We ran PBEsol ΔSCF on HSE06 geometries on a Si atom (bonded to 3 O at 1.57 to 1.85 Å and 1 N at 1.79 Å; 2.2 Å from the defect's centre; 0.7 Å into the amorphous SiO2 from the interface) at an O vacancy (charge +2; 1.4 Å into the amorphous SiO2 from the interface) in a stack of (1-100) GaN capped with SiO2 (remark: atoms' shifts narrowly missed their lab check; one small model of the interface; the frozen core made Si's shifts 12% too large in test molecules; not converged with the cell's size) and found that its Si 2p CLS vs. the same atom with the defect absent is 1.84 eV and its initial-state Si 2p binding energy shift relative to the same atom in the defect-free structure is 2.14 eV.

We ran PBEsol on HSE06 geometries on Mg on Zr's site next to Ta on Zr's site in monoclinic ZrO2 (P21/c) (charge 0, spin 1/2, about C1 symmetry, nucleus: Zr with 7 O at 2.03 to 2.27 Å, 2.2 Å from the atom with the most spin) (remark: this charge is never the stable one; the isotropic part is numerically unsure by about 3 MHz; the isotropic part lacks core polarization) and found that its isotropic hyperfine parameter a for zirconium-91 is 8.61 MHz.

When a single interstitial Zn atom in a-GeO2 (for q = 0, averaged over cells with only the lowest-energy site of each counted) is calculated with HSE06 on r2SCAN geometries (remark: not checked against measurements; a learned potential made the glass), the solution energy relative to a free Zn atom is -1.49 eV.

When SiH2(NEt2)2 adsorbed on Ge(100)-(2×1), with one Cl on each dimer atom (coverage 0.39 × 10¹⁴ cm⁻², molecular state) is calculated with r2SCAN+rVV10, the adsorbate charge state from Bader charge analysis (net charge, electron gain negative) is 0.06 e and the vacuum-level change caused by the adsorbate is -0.24 eV.

When the complex formed by Si-site Sc and C-site Cl (Sc_Si–Cl_C) in 4H-silicon carbide (4H, q = 0, sites: C (4 Si at 1.89 Å) and Si (4 C at 1.88–1.89 Å)) is calculated with r2SCAN (remark: such values missed their lab check), the carbon 1s initial-state core-level shift (CLS) in binding energy with respect to the pristine crystal, for the one atom with the lower value among 2 inequivalent types 2.4 Å from the center of the defect is -0.91 eV, the C 1s BE shift vs. defect-free bulk in the initial-state approximation (single atom 2.4 Å from the defect centre, higher-valued of 2 environments at this distance) is -0.83 eV, the initial-state ΔBE(C 1s) vs. defect-free crystal (single atom at r = 2.5 Å from defect center) is -0.91 eV, the carbon 1s initial-state core-level shift (CLS) in binding energy with respect to the pristine crystal, for the one atom with the lower value among 2 inequivalent types 3.4 Å from the center of the defect is -0.16 eV, the C 1s BE(defective) − BE(pristine), initial state only, 3-atom mean for the higher-valued of 2 kinds of site at 3.4 Å from the defect centre is 0.34 eV and the initial-state ΔBE(C 1s) vs. defect-free crystal (single atom at r = 3.6 Å from defect center) is 0.83 eV.

When the complex formed by substitutional Te and substitutional Te (Te_Si–Te_Si) in diamond cubic silicon (Fd-3m) (charge-state-specific ground-state geometry) is calculated with r2SCAN, the V_rel (q = 0) is 23.1 Å^3, the strain derivative of the formation energy in charge state 0 under tensile biaxial strain in the (001) plane is -177 meV/%, the strain sensitivity of the defect formation energy under [110] uniaxial tensile stress, signed minimum over orientations (q = 0) is -84 meV/% and the strain derivative of the defect formation energy for uniaxial stress along [110] (tensile strain positive), charge state 0, maximum over defect orientations is -81 meV/%.

When a Hf atom (bonded to 4 N, and to 2 Pt of the surface) of intact adsorbed Hf(NMe2)4 on bare Pt(111) surface (adsorbed at a surface density of 0.94 × 10¹⁴ per cm²) is calculated with RPBE ΔSCF on r2SCAN+rVV10 geometries (remark: its lab check passed, but had no case like this; its calibration, in a metal, may not carry over; less sure for a transition metal in a compound), the EB(Hf 4f7/2) (EF = 0, calibrated to one experimental line) is 15.07 eV.

We ran PBEsol on the band of the Si-H stretch of SiH bonded to two Ge and Si (one mode per cell) at the reacting site before the step Cl* + H* → HCl(g) (at neighbouring atoms of two dimers in one row (Si-Cl and Si-H)) on otherwise clean Si0.25Ge0.75(001)-2×1 (cell area 2.5 nm²) (remark: not checked against measurements) and found that its infrared intensity per cell for polarization perpendicular to the surface is 9.5 km/mol.

When (Mg, Hf)-codoped wurtzite AlN (12.5% and 12.5% of cation sites, respectively) with the dopants ordered into continuous columns parallel to c (relaxed lattice, Al36Mg6Hf6N48 simulation cell) is calculated with HSE06 on r2SCAN+rVV10 geometries (remark: this method missed its lab check), the calculated band gap (counting any defect levels) is 4.73 eV.

We ran HSE06 on r2SCAN geometries on an O atom (bonded to 2 In and 2 Zn; 3.00 Å from the defect) at an O vacancy holding one H (charge -1; as H on metal; the missing O was bonded to 1 In and 3 Zn; nearest metals Zn at 1.3 Å, In at 2.0 Å, Zn at 2.1 Å, Zn at 2.3 Å and Zn at 3.1 Å) in amorphous In-Zn oxide (In:Zn = 1:3) (remark: such values missed their lab check; a learned potential made the glass; it may ionize in a larger cell; metals trap two of the electrons, and in HSE06 such forms are almost never as stable as charge +1) and found that its ¹⁷O quadrupole coupling constant (C_Q) is 4.20 MHz.

When the complex formed by Al-site Zr and O-site C (Zr_Al–C_O) in corundum (alumina) (charge 0, spin 1/2, about C1 symmetry, nucleus: C with 3 Al at 1.92 to 2.01 Å and 1 Zr at 2.04 Å, part of the defect and with the most spin) is calculated with HSE06, the ¹³C isotropic hyperfine parameter a_iso is 52.3 MHz, the dipolar part of the ¹³C hyperfine interaction, (A∥ − A_iso)/2 is 65.0 MHz, the atomic spin population (Voronoi partitioning) is 0.734 electrons, the atomic s spin population ρs (PAW sphere) is 0.020 electrons and the p contribution to the site's PAW-sphere spin magnetisation is 0.371 electrons.

When the complex formed by W-site Mo and Se-site Cl (Mo_W–Cl_Se) in 2H-tungsten diselenide (2H polytype, at the measured lattice, charge +1, atom: Se with 2 W at 2.52 Å, 1 Mo at 2.53 Å and 1 Cl at 3.24 Å, 2.5 Å from the defect) is calculated with r2SCAN ΔSCF (remark: such values missed their lab check, which had only other elements), the Se 3d BE shift vs. pristine crystal is 0.40 eV, the initial-state Se 3d binding-energy shift with respect to the pristine crystal is 0.44 eV and the ΔEB(Se 3d) due to final-state effects (vs. the pristine host) is -0.04 eV.

We ran r2SCAN on N on O's site in rutile SnO2 (P42/mnm) (charge -1, C2v symmetry, local vibrational mode: the only one, mainly a stretch of Sn-N) (remark: its lab check passed, but had no case like this) and found that its Δω_harm (¹⁴N → ¹⁵N at the defect N) is -25.0 cm-1 and its harmonic wavenumber shift Δν for ¹⁸O-for-¹⁶O substitution at a neighboring oxygen atom is -3.1 cm-1.

We ran RPBE on rescaled r2SCAN geometries on a free-standing 1.94 nm diameter [110] nanowire of cobalt disilicide (CoSi2) (Fm-3m) (Co30Si59 per period, 89 atoms in total) and found that its highest atom-resolved magnetic moment is 0.00 μ_B.

When the complex formed by interstitial F and Si-site Al (F_i–Al_Si) in quartz (silica) (P3221) (net spin moment: 1 μB for charge +1, 0 μB for charge 0) is calculated with r2SCAN (remark: the same atoms are lower as another defect; one charge would lose its carrier to a band; depends on the cell's size; from an extrapolated curve; such barriers missed their lab check, and real ones can be far lower), the Marcus barrier for valence-band hole capture by the 0 charge state is 0.22 eV.

When solid Sc(C5HMe4)3 (C5HMe4 has SMILES Cc1c(C)c(C)[cH-]c1C) (hypothetical molecular crystal isostructural with its lutetium counterpart, space group R-3, 2 formula units per primitive cell) is calculated with rev-vdW-DF2, the dens. is 1.230 g/cm³, the lattice constant a is 15.149 Å, the lattice constant c is 16.646 Å and the frequency of the lowest optical mode at the Γ point is 43 cm-1.

We ran LAK on r2SCAN geometries on tantalum-doped rutile GeO2 (P42/mnm), 4.17% Ge-site substitution, 1.5×10²¹ cm⁻³ (periodic charge-neutral doping, pristine r2SCAN lattice constants, SOC not included) (remark: not checked against measurements) and found that its Ē_d,maj − EV of the lowest Ta d level in the CB is 3.10 eV, its onset of the lowest majority-spin Ta d-derived states in the conduction band above the VBM is 3.07 eV, its top of the lowest majority-spin Ta d level in the conduction band above the valence band edge is 3.11 eV, its occupied fraction of the lowest Ta d-derived majority-spin level inside the conduction band is 97 % and its share on Ta of the lowest majority-spin Ta d level in the conduction band is 77 %.

When Ar migration by the interstitial mechanism in ZrSi2 (Cmcm) (at rest Ar takes a site of Si and pushes that atom out, at the highest saddle for diffusion within the (010) plane, Ar next to 2 Zr and 6 Si, host Si displaced off the lattice sites) is calculated with r2SCAN (remark: rough, from a coarse k-mesh), the Ω_rel is 29.3 Å^3.

We ran HSE06 on interstitial O near the interface of SiO2 on 4H-SiC(11-20) (0.8 Å into the amorphous SiO2 from interface 1, bonded to 2 Si at charge +1, bonded to 2 Si at charge -2) (remark: one site in one model; shallow levels aren't counted; its rebonding leaves an atom further out short of a bond; the defect moves or rebonds away from this site; a charge may be bound only by the small cell; its depth differs with its charge) and found that its equilibrium defect charge at EF − EV = 0, referenced to the 4H-SiC valence band is 1 e and its stable charge state for EF at the 4H-SiC conduction band minimum is -2 e.

We ran r2SCAN on an O atom (bonded to 2 In and 1 Zn; 3.31 Å from the defect) at an O vacancy with one H 4.2 Å away (charge -1; as H on metal; the missing O was bonded to 2 In and 2 Zn; the metals nearest to the vacant site are In at 1.6 Å, Zn at 2.0 Å, Zn at 2.5 Å, In at 3.1 Å and Zn at 3.3 Å) in In-Zn-O in the amorphous phase (In:Zn at. ratio 1:2) (remark: not checked against measurements; a learned potential made the glass; it may ionize in a larger cell; metals trap two of the electrons, and in HSE06 such forms are almost never as stable as charge +1; without the cell's charged background, about 0.2 eV higher per unit of positive charge; with the core hole its sign may differ) and found that its O 1s BE shift (initial state only) vs. mean O BE of the defect-free film is -0.37 eV and its initial-state O 1s core-level binding energy shift relative to the same atom in the defect-free structure is -0.07 eV.

We ran HSE06 ΔSCF on r2SCAN+rVV10 geometries on a Cl atom (in BCl2; bonded to B; one of 2 alike) of reacted BCl3 (split into BCl2 (on Ge) and Cl (on Si)) on (100)-oriented Si0.5Ge0.5 with a bare surface (tilted dimers, p(2×2) superstructure) (adsorbed at a surface density of 0.82 × 10¹⁴ per cm²) (remark: not checked against measurements; one random arrangement of the alloy; other products may be lower) and found that its Cl 2p3/2 core-electron binding energy shift (ΔCEBE) relative to Cl bound to B in an isolated BCl3 molecule is -1.88 eV.

When Ga-site Nb (Nb_Ga) in β-gallium oxide (charge +1, spin 1/2, on the Ga site with 6 O at a mean 2.00 Å, about Cs symmetry, nucleus: O with 2 Ga at 1.85 to 1.97 Å and 1 Nb at 2.00 Å, 2.0 Å from the atom with the most spin, mean of 2 alike) is calculated with DD-PBE0 on HSE06 geometries, the isotropic part of the ¹⁷O hyperfine tensor is 4.26 MHz, the anisotropic part b of the ¹⁷O hyperfine interaction (A∥ = a_iso + 2b) is -4.66 MHz, the CQ(¹⁷O) is -3.09 MHz and the atomic spin population (Voronoi partitioning) is 0.042 electrons.

We ran r2SCAN on Pca2₁ Hf0.5Zr0.5O2 with Sc on 12.5% and Mo on 6.25% of the cation sites (cell relaxed to zero stress, single Hf13Zr13Sc4Mo2O64 SQS, all units switched together through Pbcm, oxygen penetrating the cation planes) (remark: not checked against measurements) and found that its polarisation switching barrier is 172.4 meV per formula unit, its E_reversed − E_initial (dopants fixed in place) is 1.4 meV per formula unit and its Psp (half the switching charge along c) is 73.8 μC cm⁻².

We ran r2SCAN-D4//ωB97X-D3(BJ) on the product complex of the gas-phase reaction Ru(EtCp)(dmpd) + Si(NH2)4 → Ru(dmpd)(NH2) + Si(NH2)3(cyclo[C(CH2CH3)CHCHCHCH]) (singlet; second reactant: a molecular model of an amino group; surface modeled: silicon nitride; dmpd: 2,4-dimethylpentadienyl) (remark: not checked against measurements) and found that its relative enthalpy at 298 K (vs. separated reactants) is 140.4 kJ/mol.